DFT results

1. the reaction (CH3)2NNH2* → CH3N(CH2)NH2* + H* on Ru(0001) precovered with 1.3 dmbd per nm², 1.59 nm² cell, dmbd: 2,3-dimethylbutadiene: harmonic transition-state theory on optB88-vdW//rev-vdW-DF2 (remark: the same calculation in rev-vdW-DF2 missed its lab check on clean surfaces' barriers; any barrier to entering the layer is left out; may be too fast, as any rise to the separated fragments isn't counted) log10 of the reactive uptake coefficient at 300 °C, excluding site blocking by the layer 0.0